{"compound": "tetragonal BaO2", "method": "GW (G₀W₀@PBEsol)", "theoretical band-gap energy [eV]": 4.00}